Calculations on a nearest-neighbor Fe(Ga)–Li(Ga) pair in monoclinic gallium oxide (charge +1, spin 3, on the Ga site with 4 O at a mean 1.84 Å and the Ga site with 6 O at a mean 2.00 Å, about C1 symmetry, nucleus: Fe with 6 O at 1.71 to 2.13 Å, part of the defect and with the most spin) with HSE06 hybrid DFT (remark: transition-metal guests' couplings missed their lab check; the orbital term is left out, and may be large) yield a principal ⁵⁷Fe hyperfine value (smallest in size) of -8.13 MHz, a principal ⁵⁷Fe hyperfine value (middle in size) of -11.4 MHz, a principal ⁵⁷Fe hyperfine value (largest in size) of -17.9 MHz and a core-polarization part of the isotropic ⁵⁷Fe hyperfine coupling of -20.4 MHz.
With HSE06 on r2SCAN geometries, we obtain for an O atom (bonded to 2 Ga and 1 Zn; 3.47 Å from the defect) at interstitial H (charge -1; as H on metal; nearest metals Zn at 1.6 Å, Ga at 1.8 Å, Zn at 2.4 Å, Ga at 3.0 Å and Zn at 3.1 Å) in amorphous Ga-Zn-O with Ga:Zn = 1:1 (remark: such values missed their lab check; a learned potential made the glass; usually not the lowest form at this charge) a quadrupole coupling C_Q of ¹⁷O of 5.53 MHz.
With ωB97M-V//r2SCAN+rVV10, we obtain for the reaction O-Co(iPr-amd)* + H2O → O-Co(OH)* + HiPr-amd (co-reactant's ligand exchange; following O-H* + Co(iPr-amd)2 → O-Co(iPr-amd)* + HiPr-amd; the grafted Co is bonded to one O and one OH of the surface; iPr-amd = N,N'-diisopropylacetamidinato) on hydroxylated (101) surface of α-cristobalite SiO2, 4.9 OH nm⁻², all single silanols (1.63 nm² cell) (remark: not checked against measurements; the reference surface isn't in its lowest form; the reference surface relaxed to a lower form) an adsorption energy before reaction (negative if bound) of -0.75 eV, a reaction energy (from the separated reactants to the separated products) of 1.07 eV, a reaction energy (from the separated reactants to the separated products, at the best site found) of 0.63 eV, a reaction energy (from the separated reactants to the adsorbed products, before desorption) of -0.88 eV and a desorption energy of the gaseous product of 1.96 eV.
With r2SCAN+rVV10//rev-vdW-DF2, we obtain for SiH3Cl(ads) → SiH3(ads) + Cl(ads) on Mo3Si(110) (Si termination, I precoverage 5.9 nm⁻²) (1.35 nm² cell) (remark: not checked against measurements; an adsorbed state may be short-lived) a reaction energy (each species adsorbed separately) of 1.09 eV.
Calculations on a surface Ti atom (bonded to H and 8 Si; 0.1 Å below the adsorbate-free surface's top heavy atom) beside reacted AlHMe2 (split into C2H6Al (on Si and Ti) and H (on Si and Ti)) on clean C54-TiSi2(001) (coverage 0.64 per nm²) with r2SCAN ΔSCF on r2SCAN+rVV10 geometries (remark: its lab check passed, but had no case like this; the thin slab distorts; the surface is metastable, as it has a lower form; other products may be lower) yield a core-level Ti 2p3/2 binding-energy shift (relative to the substrate's own line) of 0.34 eV, an initial-state part of the Ti 2p3/2 shift (relative to the substrate's own line) of 0.67 eV and a final-state (screening) part of the Ti 2p3/2 shift (relative to the substrate's own line) of -0.33 eV.
Calculations on a bilayer of GaSe-type GaInS2 (S-Ga-In-S from the bottom) on SnSe2 midway between AbC AccA and AbC BaaB stacking (sites lettered from the bottom, anions in capitals, strained to a common lattice) with optB86b-vdW (remark: not checked against measurements) yield an electrostatic potential step (vacuum above minus below) of -271.8 mV.
With r2SCAN molecular dynamics, we obtain for the recoil ejection of N from the surface of initially bare Mo(100), then modified (added N: 15.2 per nm²) (kick along the outward normal to the N atom, which has 3 N-Mo bonds to the surface and is outermost, 0.79 nm² cell at 0 K, one trajectory after a recoil of 8.299 eV) a greatest force pulling the N back of 6.38 eV/Å, a rise of the N at the greatest force of 0.89 Å, an angle of its flight from the normal (as the N comes clear) of 24 degrees, a kinetic energy of its lateral motion (as the N comes clear) of 0.07 eV, a kinetic energy of the slab (as the N comes clear) of 0.21 eV and a largest displacement in the slab (as the N comes clear) of 0.16 Å.
With r2SCAN meta-GGA, we obtain for migration of the C interstitial in Au (gold) (space group Fm-3m, #225) (at the highest saddle for diffusion in three dimensions, C next to 3 Au) a Bader charge of C of -0.37 e and a Bader volume of C of 8.5 Å³.
With HSE06 hybrid DFT, we obtain for the point defect As(i) in paraguanajuatite (bismuth selenide) (with the pure elements as reservoirs) (remark: a lower state may be missing; the guest may have taken a host atom's site; not checked against measurements) a formation energy with Fermi level at valence band top (charge +1) of 1.42 eV.
Calculations on the point defect Pt(Al) in Ti2AlN (titanium aluminum nitride) (space group P63/mmc, #194) with PBEsol on r2SCAN geometries (remark: not checked against measurements) yield a solution energy (against bulk Pt and bulk Al) of -0.70 eV.
Calculations on the band of the antisymmetric Hf-O stretch of O bonded to four Hf (one mode per cell) at the reacting site before the step (O)2HfCl2* + H2O → (O)2HfCl(OH)* + HCl (earlier: HfCl4 binds at O-H and loses Cl as HCl, then the grafted group loses Cl as HCl to another O-H) on hydroxylated monoclinic HfO2(-111), with 2.3 terminal OH and 2.3 bridging OH per nm² (1.3 nm² cell) with rev-vdW-DF2 yield a mean length of the stretching bonds of 2.120 Å.
With rev-vdW-DF2, we obtain for the reaction CHOH* → COH* + H* on Hf/N-terminated HfN(100) a C-H distance in the transition state (breaking bond) of 1.77 Å, a magnitude of the transition state's imaginary frequency (rigid slab) of 763 cm-1, a net Bader charge on the adsorbate in the transition state of -0.61 e and a zero-point correction to the forward barrier of -0.11 eV.
Calculations on aqueous MoO2(OH)-NHMoO2OH (before any attack on the bond shown by the dash) with B3LYP-D4/C-PCM yield a Mo-N distance (bond to the leaving group) of 1.949 Å.
With optB88-vdW//rev-vdW-DF2, we obtain for the reaction SiI2N(CH3)2* → N(CH3)2* + SiI2* on Mo/Si-terminated tetragonal MoSi2(110) (remark: the same calculation in rev-vdW-DF2 missed its lab check; an adsorbate has partly split; the barrier may be far too high, as the path may not begin at the reactant's lowest pose) an activation barrier from the adsorbed reactant of 1.22 eV.
Calculations on the reaction Si-CH3 + HBr → Si-Br + CH4 of one molecule with one Si-CH3 bond in methyl-terminated OSG (SiCOH) with Me/Si = 1.0 (Si22C22O33H66 cell) (at one 1.85 Å bond picked for a low product, with the attacked Si bonded to 2 O and 2 C, and the leaving C to 3 H and 1 Si at angles of 111°, 111° and 112° to the bond, in the product) with r2SCAN+rVV10 (remark: the glass is a bond-switching model) yield a distance from the attacked Si to the molecule's Br of 2.24 Å.
With r2SCAN on HSE06 geometries, we obtain for a nearest-neighbor Hf(Al)–Si(Al) pair in wurtzite aluminum nitride (space group P63mc, #186) (charge +1, spin 1/2, about C1 symmetry, nucleus: Al with 4 N at 1.88 to 1.91 Å, 5.33 Å from the atom with the most spin) (remark: sensitive to the k-mesh) a quadrupole coupling eQVzz/h of ²⁷Al of 1.64 MHz and a net spin on the atom (in its Voronoi cell) of 0.005 electrons.